Computed values

CuGaO2 (space group Pna21), -2.4% biaxial strain in the (010) plane, other dimensions held
functional: MACE-MPA-0 (machine-learned potential)
energy relative to the unstrained cell: 6.180 meV/atom
mean in-plane stress, positive in tension: -3.921 GPa

IrPt₂PdSi₄ (iridium platinum palladium silicide) (space group #6), -2.4% uniaxial strain along [001], other dimensions held
functional: PET-OMAD-S (machine-learned potential)
energy relative to the unstrained cell: 8.188 meV/atom
uniaxial stress, positive in tension: -7.608 GPa